DFT results

With r²SCAN, we obtain for an unsupported 1.33-nm-thick nanosheet with (100) faces, made of Rh (Fm$\bar{3}$m) (number of atomic layers N = 7) a N(E$_{F}$) of 1.30 states/(eV atom). Calculations on an unsupported nanowire of diameter 0.48 nm with its axis along [001], made of Al$_{2}$Cu (I4/mcm) (6-atom Al$_{4}$Cu$_{2}$ repeat unit) with r²SCAN yield a smeared DOS at E$_{F}$ (Fermi level inside the gap) of 0.132 states/(eV atom). With LDA on PBEsol geometries, we obtain for anti-site disordering in AlHf (Cmcm) (long-range atomic order 0.75, ordered limit 1, random limit 0) (remark: a cell changed shape, which a film might not allow) a N(E$_{F}$) of 0.67 states/(eV atom) and a ΔE per atom with respect to the ideal crystal of 0.111 eV/atom. With r2SCAN on PBEsol geometries, we obtain for antisite disorder in Os2Al3 (I4/mmm) (long-range order parameter 0.75, where 1 is ordered and 0 random, begun with parallel moments) (remark: this functional tends to overestimate metals' moments) a N(E$_{F}$) of 0.31 states/(eV atom) and a ΔE per atom with respect to the ideal crystal of 0.184 eV/atom. Calculations on random substitution of carbon by oxygen in TiC (Fm$\bar{3}$m) (2.9 defects per 100 lattice sites, i.e. 6% of the C sublattice) with GGA-PBEsol yield a N(E$_{F}$) of 0.18 states/(eV atom). Calculations on amorphous Ir65P35 (melt-quenched) with LDA on PBEsol geometries (remark: a learned potential made the glass) yield a DOS at the Fermi level of 0.58 states/(eV atom). With r²SCAN, we obtain for a free-standing 0.44 nm diameter [001] nanowire of MoSi2 (I4/mmm) (9 atoms per repeat, as Mo3Si6) (remark: partly reconstructed from the ideal cut; magnetic here, unlike the bulk, perhaps spuriously; another spin state competes) a N(E$_{F}$) of 0.204 states/(eV atom). With PBEsol on rescaled r2SCAN geometries, we obtain for a free-standing 0.51 nm thick (110) film of Cu (Fm-3m) (4 atomic layers) a N(E$_{F}$) of 0.354 states/(eV atom).